Compound	Space group	Theory	Absorption cross section per unit volume of a small sphere in water from 400 to 700 nm [μm²/μm³]	Absorption cross section per unit volume of a small sphere in water from 700 to 1350 nm [μm²/μm³]
Zr3ON	R-3, No. 148	r2SCAN	16	5.1